First-principles data

Task: estimate the r²SCAN result for Y3Mo2N6 (#139).
Answer: density ρ 6.26 g/cm3

Task: estimate the r²SCAN result for Y3Pd3Ga8 (#12).
Answer: product of resistivity and electron mean free path along the least favourable axis 37.4 ×10⁻¹⁶ Ω m²

Task: estimate the r²SCAN result for Au4InAl (C2/m).
Answer: number of 5d electrons per gold atom in filled states 9.7, centroid of the occupied Au 5d PDOS (EF = 0) -4.93 eV, number of 5s electrons per indium atom in filled states 1.3, centroid of the occupied In 5s PDOS (EF = 0) -6.06 eV, number of 5p electrons per indium atom in filled states 2.3 and centroid of the occupied In 5p PDOS (EF = 0) -4.27 eV

Task: estimate the HSE result for C5H12CuIN2S (#2).
Answer: calculated smallest direct gap 4.45 eV, calculated band gap including spin-orbit coupling 4.25 eV and calculated direct gap Eg,dir with spin-orbit coupling included 4.43 eV

Task: estimate the r²SCAN result for Fe5Si (Cmmm).
Answer: R at λ = 450 nm 49 %, R at λ = 550 nm 56 %, R at λ = 633 nm 59 % and R at λ = 650 nm 60 %

Q: What does r²SCAN give for BaAl2SiS6 (P1)?
A: The number of 5p electrons per barium atom in filled states is 6.0, the occupied Ba 5p band centre relative to the VBM is -12.21 eV, the number of 3p electrons per aluminum atom in filled states is 1.6, the number of 3p electrons per silicon atom in filled states is 2.2, the number of 3p electrons per sulfur atom in filled states is 4.8 and the occupied S 3p band centre relative to the VBM is -1.96 eV.

Q: What does HSE give for Tl2US3 (#11)?
A: The calculated smallest direct gap is 2.19 eV.

Q: What does HSE give for Pb2UO5 (#15)?
A: The calculated smallest direct gap is 3.19 eV, the calculated band gap including spin-orbit coupling is 2.88 eV and the calculated direct gap Eg,dir with spin-orbit coupling included is 2.95 eV.

Task: estimate the r²SCAN result for SrScGe (#129).
Answer: closest Sc–Ge contact distance 2.87 Å and closest Sr–Ge contact distance 3.38 Å

Task: estimate the r²SCAN result for Sr2ScAlO5 (#36).
Answer: E_form -3.33 eV atom⁻¹

Q: What does r²SCAN give for SrF3 (#11)?
A: The Sr-site Vzz is 2.50 ×10²¹ V/m², the electric field gradient asymmetry η at the strontium nucleus is 0.01, the unsigned quadrupole coupling constant (QCC) of Sr is 18.4 MHz and the position of the highest-frequency peak in the strontium NQR spectrum is 3.07 MHz.

Q: What does r²SCAN give for K2Se2O5 (#1)?
A: The mean atomic volume is 20.7 Å3/atom.

Q: What does r2SCAN+U give for Ac2ZnCoO6 (#148)?
A: The number of 5f electrons per actinium atom in filled states is 0.4, the occupied Ac 5f band centre relative to the VBM is -2.36 eV, the number of 2p electrons per oxygen atom in filled states is 4.9 and the occupied O 2p band centre relative to the VBM is -2.17 eV.

Task: estimate the r²SCAN result for La6RuRhIr2 (#146).
Answer: imaginary part of the dielectric constant due to interband transitions at 0.5 eV 41, imaginary part of the dielectric constant due to interband transitions at 0.75 eV 30, imaginary part of the dielectric constant due to interband transitions at 1 eV 26, imaginary part of the dielectric constant due to interband transitions at 1.25 eV 23, imaginary part of the dielectric constant due to interband transitions at 1.5 eV 23 and imaginary part of the dielectric constant due to interband transitions at 2 eV 18

Q: What does r²SCAN give for BaRh6Ge3Si (#187)?
A: The Ba-site Vzz is 0.96 ×10²¹ V/m², the electric field gradient asymmetry η at the barium nucleus is 0.00, the unsigned quadrupole coupling constant (QCC) of Ba is 5.47 MHz, the position of the highest-frequency peak in the barium NQR spectrum is 2.74 MHz, the Ge-site Vzz is 8.24 ×10²¹ V/m² and the electric field gradient asymmetry η at the germanium nucleus is 0.04.

Q: What does r²SCAN give for ordered Ge0.5Si0.5 (#187)?
A: The number of 4s electrons per germanium atom in filled states is 1.3, the occupied Ge 4s band centre relative to the VBM is -9.61 eV, the number of 4p electrons per germanium atom in filled states is 2.8, the occupied Ge 4p band centre relative to the VBM is -3.92 eV, the number of 3p electrons per silicon atom in filled states is 2.7 and the occupied Si 3p band centre relative to the VBM is -4.06 eV.

Q: What does r²SCAN give for PdCuZn2 (#123)?
A: The real part of the relative permittivity at 633 nm is -12 and the imaginary permittivity ε″ at 633 nm is 4.9.

Q: What does r²SCAN give for Sr3Pt4Al4 (#63)?
A: The real part of the relative permittivity at 633 nm is -6.4 and the imaginary permittivity ε″ at 633 nm is 16.

Q: What does r²SCAN give for Y3Mg3CuAgGa (#174)?
A: The R at λ = 450 nm is 58 %, the R at λ = 550 nm is 65 %, the R at λ = 633 nm is 63 % and the R at λ = 650 nm is 63 %.

Task: estimate the r2SCAN+rVV10 shifted to the HSE06 gap result for K3CePu2Se6 (#12).
Answer: calculated absorption onset energy minus bandgap 0.28 eV, direct absorption onset at α = 10 μm⁻¹ 3.61 eV, α_dir(589 nm) 0.00 per μm and ideal solar cell efficiency for a 0.5 μm thick absorber with direct absorption only 8.2 %

Task: estimate the r²SCAN result for Cu5AuGa2 (#139) (remark: metallic, and in good metals electrons carry most of the heat).
Answer: electronic thermal conductivity LσT at 300 K (Wiedemann–Franz) 100 W/mK, B/G ratio 3.92, longitudinal sound velocity 4.36 km/s, transverse speed of sound 1.90 km/s, average acoustic velocity 2.15 km/s, Debye temp. 272 K and minimum lattice thermal conductivity 0.82 W/mK

Q: What does r²SCAN give for Y3Al (#221)?
A: The bulk modulus B0 is 49 GPa.

Task: estimate the r2SCAN+rVV10 result for La8Bi3As3 (#5).
Answer: magnetic moment per atom 0.06 μ_B/atom

Q: What does r²SCAN give for Ta2Ga3 (C2/m)?
A: The number of 5d electrons per tantalum atom in filled states is 4.1, the centroid of the occupied Ta 5d PDOS (EF = 0) is -2.17 eV, the number of 4s electrons per gallium atom in filled states is 1.0, the centroid of the occupied Ga 4s PDOS (EF = 0) is -6.67 eV, the number of 4p electrons per gallium atom in filled states is 2.1 and the centroid of the occupied Ga 4p PDOS (EF = 0) is -3.77 eV.